Simulation summary

Q: What does PET-OMAD-S+D3(BJ) (machine-learned potential) give for tetragonal Li2InAlSe4 in I-4?
A: The compression modulus is 40 GPa.

Q: What does GGA-PBEsol give for trigonal MgHgTe2 in P3m1?
A: The compression modulus is 39 GPa.